Simulation summary

Task: estimate the HSE06@PBE result for a freestanding sheet of GeO (P4/nmm, #129) (thickness of 3 layers).
Answer: ionization potential (IP) 5.33 eV

Q: What does HSE06@PBE give for the (10-10) surface plane of AlN (10.8 Å thin film)?
A: The ionization potential (IP) is 6.56 eV.
Experimentally, AlN (P63mc) has an ionisation energy of 9.5 eV (air-exposed epitaxial film, unchanged after sputter and anneal, synchrotron ARUPS).

Q: What does rev-vdW-DF2 give for a freestanding sheet of 2H-MoTe2 (thickness 1 layer)?
A: The ionization potential (IP) is 5.11 eV.
Experimentally, MoTe2 (P63/mmc) has an ionisation energy of 4.9 eV ((0001) face, photoemission).

Task: estimate the PBE+D3(BJ) result for a freestanding sheet of GeCr2SiTe6 (R3, #146) (thickness of 3 layers).
Answer: ionization potential (IP) 4.89 eV